cubic rocksalt (B1) Al<sub>0.75</sub>Sc<sub>0.25</sub>N with magnesium and titanium substituting 8.33% and 8.33% of the cations, respectively, no applied stress, one SQS realization with cell contents Al<sub>28</sub>Sc<sub>12</sub>Ti<sub>4</sub>Mg<sub>4</sub>N<sub>48</sub> by HSE06 on r²SCAN+rVV10 geometries (remark: not checked against measurements) → valence band offset relative to the wurtzite phase (anion-aligned) 0.68 eV, shift of the conduction band minimum from its wurtzite-phase value, referenced to the anions -0.54 eV
rock salt Al0.67Sc0.33N with P on 2.08% of the anion sites, no applied stress, one SQS realization with cell contents Al<sub>32</sub>Sc<sub>16</sub>PN<sub>47</sub> by HSE06 on r²SCAN+rVV10 geometries (remark: not checked against measurements) → valence band offset relative to the wurtzite phase (anion-aligned) 0.75 eV, shift of the conduction band minimum from its wurtzite-phase value, referenced to the anions -0.73 eV
cubic rocksalt (B1) AlN with indium and yttrium substituting 8.33% and 8.33% of the cations, respectively, no applied stress, one SQS realization with cell contents Al<sub>40</sub>In<sub>4</sub>Y<sub>4</sub>N<sub>48</sub> by HSE06 on r²SCAN+rVV10 geometries (remark: not checked against measurements) → valence band offset relative to the wurtzite phase (anion-aligned) 0.65 eV, shift of the conduction band minimum from its wurtzite-phase value, referenced to the anions 0.51 eV
Sc-doped zinc-blende Zn<sub>0.67</sub>Mg<sub>0.33</sub>O (4.17% of cation sites) with 2.08% compensating cation vacancies, no applied stress, one SQS realization with cell contents Zn<sub>29</sub>Mg<sub>16</sub>Sc<sub>2</sub>O<sub>48</sub> by HSE06 on r²SCAN+rVV10 geometries (remark: not checked against measurements) → valence band offset relative to the wurtzite phase (anion-aligned) 0.02 eV, shift of the conduction band minimum from its wurtzite-phase value, referenced to the anions -0.16 eV
cubic zinc-blende Al<sub>0.75</sub>Sc<sub>0.25</sub>N with 8.33% of the cations substituted by Zn and 8.33% by Zr, no applied stress, one SQS realization with cell contents Al<sub>28</sub>Sc<sub>12</sub>Zr<sub>4</sub>Zn<sub>4</sub>N<sub>48</sub> by HSE06 on r²SCAN+rVV10 geometries (remark: not checked against measurements) → valence band offset relative to the wurtzite phase (anion-aligned) -0.01 eV, shift of the conduction band minimum from its wurtzite-phase value, referenced to the anions -0.15 eV
zinc blende AlN with Mg on 12.5% of the cation sites and Ge on 12.5% of the cation sites, stress-free, one quasi-random Al36Mg6Ge6N48 cell by HSE06 on r²SCAN+rVV10 geometries (remark: not checked against measurements) → valence band offset relative to the wurtzite phase (anion-aligned) -0.21 eV, shift of the conduction band minimum from its wurtzite-phase value, referenced to the anions -0.23 eV